Computed values

Zn₃Pd₂Ca₄ (C2/m) | r2SCAN | formation energy -0.46 eV atom⁻¹
AlInPt₆Ba₂ (R-3m) | r2SCAN | formation energy -0.79 eV atom⁻¹
Sr2Au4SnSb3 (P-4m2) | r²SCAN+rVV10 | formation energy -0.58 eV atom⁻¹
FeMn₂GeN (P4/mmm) | r2SCAN | formation energy -0.26 eV atom⁻¹
Al₅PdNiZr (I4mm) | r2SCAN | formation energy -0.66 eV atom⁻¹
InBi₂Tl₃Se₆ (C2/m) | r²SCAN+rVV10 | formation energy -0.55 eV atom⁻¹
AuCa₂Ge₃ (Fddd) | r2SCAN | formation energy -0.67 eV atom⁻¹
CmPo₂O₅Br (I4/mmm) | r2SCAN | formation energy -1.76 eV atom⁻¹